Calculated properties

When the zircon-type VScO4 (101) surface (outermost layer Sc, subsurface 2 O, from the bulk band edges) is calculated with r2SCAN, the electron affinity is 3.87 eV.
We ran r2SCAN with HSE06 band edges on a S_{O} center in Pr2(HPO3)3·H2O (P2_1/c) (crystallographic site 4e, x/a = 0.19, y/b = 0.67, z/c = 0.64) (remark: further charges may be stable; 4f levels left out) and found that its transition level above valence band (+2/0) is 1.27 eV and its transition level below conduction band (+2/0) is 6.16 eV.